Ti$_3$Co$_4$As$_4$ in Pm by DFT (r2SCAN) → density of electronic states at ε$_F$ 0.36 per eV per atom
CuZrTiSe$_4$ in Imma by hybrid DFT (HSE06) → theoretical minimum vertical gap between the valence and conduction bands 0.35 eV
Ba$_2$Rh$_2$Si in C2/c by DFT (r2SCAN) → rigidity modulus 15.2 GPa, Young's modulus 41.1 GPa, Poisson ratio 0.35, density 6.76 g/cm3, bulk modulus 42.8 GPa, universal anisotropy index A^U 0.97
Na$_2$CuMnO$_4$ in P2/m by r²SCAN+U → average volume per atom 11.0 Å^3/atom